Calculated properties

Formula  Space group  Case  Theory  Remark  Result
InGaZnO4  P2/m  vacancy of Ga, with its cations ordered, net spin 1 μB at charge -2 and 0 μB at charge -3  r2SCAN  one charge is never the lowest (negative U); the same atoms are lower as another defect; less sure for a partly filled level; such energies were too low in their lab check  vertical emission energy if radiative (electron capture at charge -2) 0.39 eV; vertical photoionization energy (electron release from charge -3) 1.20 eV; vertical emission energy if radiative (hole capture at charge -3) 0.60 eV; vertical photoionization energy (hole release from charge -2) 1.40 eV
HfO2  Pca21  Y on Hf's site, net spin 1 μB at charge 0 and 0 μB at charge -1  r2SCAN  the same atoms are lower as another defect; such energies were too low in their lab check  vertical emission energy if radiative (electron capture at charge 0) 3.97 eV; vertical photoionization energy (hole release from charge 0) 0.97 eV
beta-Si₃N₄  -  Se_N, 3-coordinate N site, mean N–Si bond length 1.74 Å, spin-only moments 1 μB (charge -2) and 0 μB (charge -3)  r2SCAN  it has rearranged away from the named sites; one charge is never the lowest (negative U); such energies were too low in their lab check  vertical emission energy if radiative (electron capture at charge -2) 0.11 eV; vertical photoionization energy (electron release from charge -3) 2.46 eV; vertical emission energy if radiative (hole capture at charge -3) 2.52 eV; vertical photoionization energy (hole release from charge -2) 4.88 eV
c-Si  -  C_Si-V_Si complex, net spin moment: 0 μB for charge 0, 1 μB for charge -1  DD-r2SCAN  the spin is unsure; may be a broken-symmetry spin state; such values missed their lab check  vertical emission energy if radiative (electron capture at charge 0) 0.42 eV; vertical photoionization energy (electron release from charge -1) 0.64 eV; vertical emission energy if radiative (hole capture at charge -1) 0.51 eV; vertical photoionization energy (hole release from charge 0) 0.73 eV